Simulation summary

At the RPBE//rev-vdW-DF2 level, Al(CH3)3 on rhodium(111) with a Me-amd precoverage of 2.5 per nm² (1.57 nm² cell, Me-amd: N,N'-dimethylacetamidinate) (remark: the same calculation in rev-vdW-DF2 missed its lab check on clean surfaces; an adsorbed state may be short-lived; the clean surface's cell may differ in width) shows a ΔE_ads relative to the clean surface (positive = weaker adsorption) of 1.73 eV.